First-principles data

compound & symmetry & system & method & remark & result \\
\hline
aqueous cleavage of the Zn-O bond of Zn(OH)(H2O)2-OIn(OH)2(H2O) (a cluster model of an oxide of In, Ga, Zn or Sn, such as IGZO or ITO) by acid hydrolysis with H3O⁺ & - & explicit solvation by 3 extra waters, 1 molar etchant, hydrolytic mechanism & ωB97M-V/C-PCM//B3LYP-D4 & this method missed its lab check; includes the metal's uptake of water; the metal may hold too few waters; forms with a further bridge, which can be much lower, were left out & Gibbs energy of the reactant complex relative to the separated reactants (25 °C) -70.5 kJ/mol; Gibbs energy of the transition state relative to the separated reactants (Zn-O breaks, 25 °C) -36.2 kJ/mol; Gibbs energy of the product complex relative to the separated reactants (25 °C) -44.2 kJ/mol \\
OCHNCHO* dissociation to OCHNCO* + H* at the (111) surface of copper & - & - & RPBE//rev-vdW-DF2 & not checked against measurements & reaction energy (each species adsorbed separately) 1.01 eV \\
[MoO$_4$]²⁻ + C$_4$H$_6$O$_5$ ⇌ [MoO$_2$(C$_4$H$_3$O$_5$)(OH)]²⁻ + H$_2$O in water & - & ligand, in any protonation state: L-malate & r2SCAN-D4/SMD//B3LYP-D4 with 12 explicit outer waters & not checked against measurements, and ωB97M-V/SMD's mean absolute error on binding constants is 1.8 log units & log10 of the equilibrium constant at 25 °C 4.7 \\
the reaction NH3* → NH2* + H* on Mo(110) precovered with 8.0 O per nm² & - & 1.12 nm² cell & optB88-vdW//rev-vdW-DF2 & not checked against measurements & reaction energy (each species adsorbed separately) -0.25 eV \\
a-HfO$_2$ on monolayer MoS$_2$ & - & O atom (bonded to 2 Hf at 1.94 to 1.99 Å with an angle of 110°; 0.0 Å from the defect's centre; 1.2 Å into the amorphous HfO2 from the interface) at an O dangling bond (backed by two Hf) (charge -1; 1.2 Å into the amorphous HfO2 from the interface) in a stack & HSE06 on HSE06+D3(BJ) geometries & one small model of the interface & intrinsic-atomic-orbital (IAO) charge of O (ground state) -0.76 e \\
diamond (C) & - & N$_{i}$, N$_{defect}$ = 1e20 cm^-3, charge state +1, free-carrier scattering omitted & HSE06 (partly with r2SCAN force constants) + T-matrix and Boltzmann transport & the same calculation in r2SCAN missed its lab check on dopants that give free carriers; from a small supercell, whose images affect the defect strongly & lattice thermal conductivity at 300 K (free paths limited by boundaries to 20 nm) 61.3 W/(m K); lattice thermal conductivity at 300 K (free paths limited by boundaries to 100 nm) 156 W/(m K); lattice thermal conductivity at 300 K (free paths limited by boundaries to 1000 nm) 285 W/(m K) \\
the gas-phase dissociative ionization e⁻ + ReO2H → ReO2⁺ + H + 2 e⁻ & - & - & B2GP-PLYP-D3(BJ)//ωB97X-D3(BJ) & not checked against measurements; a ground state's spin is unsure & thermochemical threshold energy at 0 K 12.22 eV \\
titanium substituted for hafnium in a stack of orthorhombic Hf$_{0.5}$Zr$_{0.5}$O$_2$ sandwiched between TiN(111) electrodes with 5.6 extra oxygen atoms per square nanometer & - & site with 7 O ligands inside the orthorhombic Hf$_{0.5}$Zr$_{0.5}$O$_2$ layer, 3.0 Å away from the electrode's last atomic plane at interface 1, areal concentration 6.3×10¹³ per cm² & DFT-r2SCAN & one site in one model; not checked against measurements & formation energy at the electrode's Fermi level (against hcp Ti and hcp Hf) 0.15 eV \\
monoclinic InGaZnO$_4$ & P2/m, no. 10 & Li$_{Zn}$-V$_{In}$ pair, cation-ordered model, 6-fold O-coordinated In site, mean neighbour distance 2.19 Å, spin moment 2 μB at charge 0 and 1 μB at charge -1 & DD-r2SCAN & the same atoms are lower as another defect; such barriers missed their lab check, and real ones can be far lower & Marcus capture barrier (electron capture at charge 0) 0.26 eV; Marcus capture barrier (hole capture at charge -1) 0.05 eV \\
Si$_{0.5}$Ge$_{0.5}$(100) 2×1 with a single H bonded to each dimer atom & - & etch step (*Ge)2(*SiH)GeH + H2O2(g) → (*Ge)(*SiH)GeH(OH) + *Ge(OH) (H2O2 breaking the Ge-Ge back bond), 1.22 nm^2 surface supercell & HSE06-D3(BJ)//r2SCAN+rVV10 & r2SCAN+rVV10 missed its lab check on barriers; a higher saddle may lie on the way; a lower path may exist; a structure isn't fully relaxed; its electronic state is in doubt; one random arrangement of the alloy; other bonds change too; the etchant has already bound at the start; the saddle covers only part of the step; the saddle may be that of another motion & reverse barrier (from an intermediate) 5.70 eV \\
hexagonal Os & P6$_3$/mmc, no. 194 & free-standing [10$\bar{1}$0] NW (diameter 0.95 nm), 24-atom repeat unit & RPBE on rescaled r2SCAN geometries & functionals differ widely on its moments & largest atomic magnetic moment 0.25 μB; lowest atomic magnetic moment (negative if opposed to the largest) 0.00 μB; net sum of the atomic magnetic moments (per 24-atom cell) 1.58 μB \\
orthorhombic NiSi & Pnma, no. 62 & O atoms randomly occupying interstitial sites, defect-to-lattice-site ratio 12.0:100 & DFT-PBEsol & a cell changed shape, which a film might not allow; not fully relaxed & density 5.76 g/cm³; volume change from the perfect crystal with as many sites (uncertain by 0.5 points or more) 10.4 % \\